crystal, symmetry, system, functional, remark, WF [eV]
Mg₂Rh (101̄0), No. 189, film thickness 12.9 Å, HSE06 hybrid DFT, -, 3.64
TiHg (110), No. 123, film thickness 12.7 Å, GGA-PBEsol, doubtful, 4.21